Computed values

Within r2SCAN meta-GGA, K3Na2AuO2Te [P-4m2] ((001) biaxial strain, ε = +1%) is found to have a hole conductivity effective mass (directional harmonic mean) of 1.602 mₑ, a strain-induced change in total energy of 0.914 meV/atom and an avg. in-plane stress (+ = tension) of 0.535 GPa. Within DFT-LDA, C2H8IN [C2/m] is found to have a hole conductivity effective mass (directional harmonic mean) of 1.660 mₑ. Within DFT-LDA, C7H3F2As [P21/m] is found to have a hole conductivity effective mass (directional harmonic mean) of 2.875 mₑ. Within r2SCAN meta-GGA, PbCaSn2O6 (lead calcium tin oxide) [P4/mmm] (remark: doubtful) is found to have a hole conductivity effective mass (directional harmonic mean) of 1.432 mₑ. BN [F-43m] was studied in GFN1-xTB (tight binding), where its hole conductivity effective mass (directional harmonic mean) equals 0.743 mₑ. C4H8N10O8 [P-1] ((001) biaxial strain, ε = +3%) was studied in rVV10 (remark: doubtful), where its hole conductivity effective mass (directional harmonic mean) equals 5.239 mₑ. Within r2SCAN meta-GGA, FrK2AgAu2Bi2 [C2/m] (remark: doubtful) is found to have a hole conductivity effective mass (directional harmonic mean) of 0.354 mₑ. Within HSE03, C10H7F2N3O [P-1] (at 1 GPa) (remark: doubtful) is found to have a hole conductivity effective mass (directional harmonic mean) of 2.085 mₑ. Within r2SCAN meta-GGA, MgCdZnTe3 [P63mc] is found to have a hole conductivity effective mass (directional harmonic mean) of 0.338 mₑ. Within DFT (PBEsol), BaCaSn2O6 (barium calcium tin oxide) [Amm2] (remark: doubtful) is found to have a hole conductivity effective mass (directional harmonic mean) of 1.362 mₑ. Sr2CaNP [Imma] (at the lattice parameters of Sr2CaNAs) was studied in HSE06 hybrid DFT, where its hole conductivity effective mass (directional harmonic mean) equals 0.359 mₑ. Within mBEEF, potassium metaarsenate [Immm] (remark: doubtful) is found to have a hole conductivity effective mass (directional harmonic mean) of 2.917 mₑ. Within LAK, C26H10F2N4S2 [P-1] (at 4 GPa) is found to have a hole conductivity effective mass (directional harmonic mean) of 1.222 mₑ. Within rVV10, CO2 [Pa-3] (at 4 GPa) (remark: doubtful) is found to have a hole conductivity effective mass (directional harmonic mean) of 3.256 mₑ. LiInGeS4 [I-4] was studied in GAM (remark: doubtful), where its hole conductivity effective mass (directional harmonic mean) equals 1.375 mₑ. C6H12 [P21/c] (at 1 GPa) was studied in rVV10 (remark: doubtful), where its hole conductivity effective mass (directional harmonic mean) equals 1.998 mₑ. Rb2AgTlF6 (rubidium silver thallium fluoride) [C2/m] (uniaxial [100] strain of -2%) was studied in DFT (PBEsol) (remark: doubtful), where its hole conductivity effective mass (directional harmonic mean) equals 1.741 mₑ. Within r²SCAN+D3(BJ), bcc argon [Im-3m] (remark: doubtful) is found to have a hole conductivity effective mass (directional harmonic mean) of 2.878 mₑ. Within DFT (PBEsol), CsMg2Cd2As3 (cesium magnesium cadmium arsenide) [Pmmm] is found to have a hole conductivity effective mass (directional harmonic mean) of 0.196 mₑ, a shear modulus (VRH average) of 18.71 GPa, a Young's modulus (Voigt–Reuss–Hill average) of 46.47 GPa, an energy relative to the P-4m2 phase of 0.17 meV/atom and a νH of 0.242. cubic strontium tin oxide ((111) biaxial strain, ε = +3%) was studied in GLLB-SC (remark: doubtful), where its hole conductivity effective mass (directional harmonic mean) equals 1.337 mₑ. Within r2SCAN meta-GGA, Xe [Im-3m] (remark: doubtful) is found to have a hole conductivity effective mass (directional harmonic mean) of 2.124 mₑ. Within DFT (PBEsol), Ag2SiSe3 [Cmc21] is found to have a hole conductivity effective mass (directional harmonic mean) of 0.608 mₑ, a shear modulus (VRH average) of 14.70 GPa, a Young's modulus (Voigt–Reuss–Hill average) of 40.42 GPa, a νH of 0.375 and an aggregate compressional wave velocity VP of 3.637 km s⁻¹. Within WC, ZnTa2O6 [P42/mnm] is found to have a hole conductivity effective mass (directional harmonic mean) of 1.883 mₑ. wurtzite zinc telluride [P63mc] ((11-20) biaxial strain, ε = -1.5%) was studied in DFT (PBEsol), where its hole conductivity effective mass (directional harmonic mean) equals 0.247 mₑ, its strain-induced change in total energy equals 4.174 meV/atom and its avg. in-plane stress (+ = tension) equals -1.440 GPa. Experiment gives unstrained ZnTe (zincblende, F-43m) a hole mass of 0.68 m_e (300 K). Within r2SCAN meta-GGA, ZrTiPt2Si2 (zirconium titanium platinum silicide) [P-4m2] is found to have a hole conductivity effective mass (directional harmonic mean) of 0.570 mₑ, a shear modulus (VRH average) of 73.11 GPa, a Young's modulus (Voigt–Reuss–Hill average) of 192.2 GPa, a c11 of 282.5 GPa and a c12 of 99.35 GPa. CH4N2O [P21212] (at 2 GPa) was studied in rVV10, where its hole conductivity effective mass (directional harmonic mean) equals 3.791 mₑ. Within r²SCAN+D3(BJ), C16H4F6N2S2 [P-1] (remark: doubtful) is found to have a hole conductivity effective mass (directional harmonic mean) of 5.962 mₑ. Within r2SCAN meta-GGA, LiAgTlAlS4 [I-4] is found to have a hole conductivity effective mass (directional harmonic mean) of 1.509 mₑ. WTeO6 [P2/m] was studied in DFT (PBEsol) (remark: doubtful), where its hole conductivity effective mass (directional harmonic mean) equals 1.613 mₑ. Within r2SCAN meta-GGA, PX-phase lead titanium oxide is found to have a hole conductivity effective mass (directional harmonic mean) of 1.108 mₑ. Within PBEsol+D3(BJ), BaSr3O3 (barium strontium oxide) [Imm2] ((001) biaxial strain, ε = -1%) is found to have a hole conductivity effective mass (directional harmonic mean) of 0.544 mₑ. Within DFT-LDA, NaHCl2 [Pnnm] is found to have a hole conductivity effective mass (directional harmonic mean) of 1.398 mₑ.